hexagonal WC (space group P-6m2), dilute Lu solute
functional: r2SCAN meta-GGA
heat of solution of Lu on W's site: 2.52 eV
heat of solution of Lu on W's site at saturation: 3.86 eV
change of volume by one atom of Lu on W's site: 5.9 Å³
binding energy of Lu on W's site with a vacancy: 1.12 eV